DFT results

Crystal	Space group	System	Method	Remark	Result
LuLaO3(11-20) slab	P3m1	5.6 Å film	r2SCAN	-	mean nearest-neighbour distance 2.180 angstrom; distance between the top and bottom atomic planes of the slab 4.565 angstrom; shortest interatomic distance d_min 2.006 angstrom
cubic Hf3N4	I-43d	Mn substituting for Hf, 4.17% Mn	PBEsol	-	length of lattice vector a 6.645 angstrom; doped-site bond distance d_avg, averaged over the 8 nearest neighbours 2.273 angstrom; ΔV_atom/V_atom -0.293 %
InPt2Sc3(110) slab	P4/mmm	9.3 Å film	r2SCAN	-	mean nearest-neighbour distance 2.774 angstrom; distance between the top and bottom atomic planes of the slab 7.327 angstrom; shortest interatomic distance d_min 2.609 angstrom
CoC4N2H4Cl2	-	neutral C antisite on the Cl site (CCl) in a sheet, 26-atom cell	TASK	-	total spin magnetic moment of the cell 3 μ_B; largest on-site spin moment 1.695 μ_B
Cr2W6V3	C2/m	-	HSE06	-	mean density of states in a window of roughly ±0.4 eV centred on E_F 0.413 states/eV per atom
Zn2Y3Si4	C2/m	-	HSE06	doubtful: it includes the strain energy of another functional's geometry	formation energy per atom -0.71 eV per atom
Rb2NaMnH6	P-3m1	(11-20) surface, 11.9 Å film	r2SCAN	-	surface energy 0.28 J/m2
In3Au2Sb	P-4m2	-	optB88-vdW	-	mean density of states in a window of roughly ±0.4 eV centred on E_F 0.374 states/eV per atom
Ta5W2CN6	P3m1	O substituting for N (site 3 of 6), 16.7% O	WC	-	mean density of states in a window of roughly ±0.4 eV centred on E_F 0.324 states/eV per atom
Ba4CoTaO8	Cmmm	Cs substituting for Ba (site 2 of 2), 1 in 12	r2SCAN	-	length of lattice vector a 5.840 angstrom; b 13.21 angstrom; lattice parameter c 5.802 angstrom; doped-site bond distance d_avg, averaged over the 9 nearest neighbours 2.971 angstrom; ΔV_atom/V_atom 0.790 %
Sr6Zn5Al	Cmmm	-	BEEF-vdW	-	mean density of states in a window of roughly ±0.4 eV centred on E_F 0.711 states/eV per atom
Y4Zr3O12	P-1	-	r²SCAN-L	doubtful	hole effective mass (harmonic mean over directions) 2.053 m₀
CsAsF4(100) slab	C2	7.6 Å film	r2SCAN	-	CBM depth below vacuum 1.82 eV
AgIrRu6	P4/mmm	neutral Ir antisite on the Ag site (IrAg), 32-atom cell, from the pure elements	r2SCAN	-	defect formation enthalpy ΔH_f -2.38 eV
RhBa3C3N3(0001) slab	P6_3/m	5.7 Å film	vdW-DF-cx	-	CBM depth below vacuum 0.89 eV
MoY3O6	R-3	W on the Mo site (WMo) (site 2 of 2), 1 in 4	PBEsol	-	largest on-site spin moment 1.850 μ_B